First-principles data

With RPBE//r2SCAN+rVV10, we obtain for the etch step Cl(g) → Cl (on its neighbour Si), with none of the surface's bonds parted (the first reaction of Cl• near the Si-Si back bond of (*O)(*Si)(*SiCl)SiCl; O inserted in one of its back bonds) on Si(100)-(2×1) slab fully Cl-capped at the dimers, one Cl per dimer atom (cell area 1.18 nm²) (remark: not checked against measurements; a structure isn't fully relaxed; its electronic state is in doubt; without the halogen atom's spin-orbit coupling) a reaction energy from the separated reactants to the product of -0.85 eV.
With rev-vdW-DF2, we obtain for SiHN(CH₃)₂* dissociation to SiN(CH₃)₂* + H* on the CoSi₂(110) surface exposing both Co and Si (remark: not checked against measurements) a Δ_rE for separately adsorbed species of -0.36 eV.
With r2SCAN+rVV10//rev-vdW-DF2, we obtain for the reaction Si2H6* → SiH3SiH2* + H* on Rh(211) precovered with 5.6 Cl per nm² (1.07 nm² cell) (remark: not checked against measurements; an adsorbed state may be short-lived; only a state on top of the layer, and a chemisorbed one may have been missed; it may split as it lands; a bond is so stretched that an adsorbate may be little more than its pieces; the slab's lower magnetic state isn't used) a Δ_rE for separately adsorbed species of -2.53 eV.
Calculations on the reaction O-H* + (O)2Si(OEt)2* → (O)3Si(OEt)* + EtOH (later ligand exchange; following O-H* + Si(OEt)4 → O-Si(OEt)3* + EtOH and then O-H* + O-Si(OEt)3* → (O)2Si(OEt)2* + EtOH; the grafted Si is bonded to two O of the surface) on hydroxylated α-Al2O3(0001), with 15.3 bridging OH per nm² (1.37 nm² cell) with r2SCAN+rVV10 (remark: not checked against measurements) yield a reaction energy ΔE with the products at infinite separation of 1.12 eV, a ΔE_rxn to the separated products at the best site found of 1.00 eV, a reaction energy to the adsorbed products, before desorption of 0.61 eV and a ΔE_des (gaseous product) of 0.51 eV.
Calculations on Al(CH₃)₂(ads) → Al(CH₃)(ads) + CH₃(ads) on mixed-terminated (Al/Ru) RuAl(110) with RPBE//rev-vdW-DF2 (remark: this method puts whole depositions too far uphill) yield a Δ_rE for separately adsorbed species of -0.13 eV.
With RPBE//rev-vdW-DF2, we obtain for BH₃(ads) → BH₂(ads) + H(ads) on Mo(110) at an O precoverage of 10.7 nm⁻² (A = 1.12 nm²) (remark: not checked against measurements; the layer rearranges into a higher form than its reference, and a lower one may exist; the layer rearranges into a lower form than its reference; the layer has a lower arrangement that the search missed) a Δ_rE for separately adsorbed species of -0.11 eV.
With rev-vdW-DF2//r2SCAN+rVV10, we obtain for the reaction O-H* + HfCl4 → O-HfCl3* + HCl (first ligand exchange) on hydroxylated monoclinic HfO2(-111), with 2.3 terminal OH, 2.3 bridging OH and 2.3 H2O per nm² (1.31 nm² cell) (remark: not checked against measurements) an energy of reaction ΔE_r at the most favourable site studied (reactants and products both separated) of -1.62 eV.
With RPBE//rev-vdW-DF2, we obtain for the reaction AlH2(N(CH3)2)* → AlH(N(CH3)2)* + H* on Al/Cu-terminated η2-CuAl(001) (axes b < c < a) (remark: this method puts whole depositions too far uphill) a Δ_rE for separately adsorbed species of 0.15 eV.